Simulation summary

tetragonal InGaSb₂(112) [zincblende (110)]/chalcopyrite CuInTe₂(110), coincidence cell 2 was studied in r2SCAN+rVV10 (remark: not checked against measurements), where its valence offset (film less substrate) equals 0.20 eV and its conduction offset (film less substrate) equals -0.23 eV.
Sc₃Si₅ on a GaN(0001) substrate was studied in r2SCAN with HSE06 band edges (remark: this method failed its lab check), where its electron barrier equals 0.51 eV and its hole barrier equals 2.64 eV.
ZrGa₂ on a 3C-SiC(100) substrate was studied in r2SCAN, where its interface energy equals 2.05 J/m².
trigonal PtSe₂(0001) on α-SrTa₂O₆(101) was studied in r2SCAN+rVV10 (remark: this method failed a lab check: work of separation), where its work of separation equals 0.38 J/m².
Within r2SCAN, largely disordered Pb/amorphous ZrO₂, with 7 interfacial O atoms per nm² (remark: a learned potential made the glass; this method failed its lab check) is found to have an effective work function of 4.730 eV.
the amorphous AlO₁.₀₉N₀.₂₇/SiGe interface was studied in dielectric-dependent PBE0 (remark: a learned potential made the glass; this method failed its lab check), where its theoretical insulator gap equals 5.922 eV.
Within r2SCAN+rVV10 with HSE06 band edges, Fd-3m Gd2Ti2O7(110) on Pnma ScAlO3(100) (remark: 4f levels left out) is found to have a valence offset (film less substrate) of 0.66 eV and a conduction offset (film less substrate) of -1.38 eV.
the RuAl(110)/SrO(110) interface was studied in r2SCAN+rVV10 with HSE06 band edges, where its electron barrier equals 1.65 eV.
Pt(111) on C(111) (diamond structure) was studied in r2SCAN+rVV10 with HSE06 band edges, where its electron barrier equals 3.84 eV.
ScGa on a GaAs(100) substrate was studied in r2SCAN with HSE06 band edges (remark: this method failed its lab check), where its electron barrier equals 0.37 eV and its hole barrier equals 0.85 eV.
Lu₅Si₃ on a Si(100) substrate, with Ag segregated at the interface was studied in r2SCAN, where its interface energy equals 0.90 J/m².
Within r2SCAN+rVV10 with HSE06 band edges, Cmcm Ta3N5(110) on Pmc21 AlGaN2(100) [wurtzite (11-20)] is found to have a valence offset (film less substrate) of 0.21 eV and a conduction offset (film less substrate) of -1.94 eV.
cubic ZrOS(110)/cubic ZnGa₂O₄(110) was studied in r2SCAN+rVV10 with HSE06 band edges, where its valence offset (film less substrate) equals 1.72 eV and its conduction offset (film less substrate) equals 0.78 eV.
the amorphous Hf₀.₉Sr₀.₁O₁.₉/4H-SiC interface was studied in dielectric-dependent PBE0 (remark: a learned potential made the glass), where its theoretical insulator gap equals 6.130 eV.
crystalline CuRu/amorphous HfO₂, with 4.5 interfacial O atoms per nm² was studied in r2SCAN (remark: a learned potential made the glass), where its work function of the parted electrode equals 5.877 eV and its unrelaxed work of separation equals 2.025 J/m².
Within r2SCAN+rVV10, Pm-3m RuAl(110) on Pmn21 Cu3PSe4(010) (remark: this method failed a lab check: work of separation) is found to have a work of separation of 1.94 J/m².